Simulation summary

Compound & Space group & Theory & Volume [Å³ per atom] \\
\hline
sodium dihydrogen phosphide & P2_1/m & r²SCAN+rVV10 & 14.9 \\
LiThCuP2 & P3m1 & r2SCAN & 19.0 \\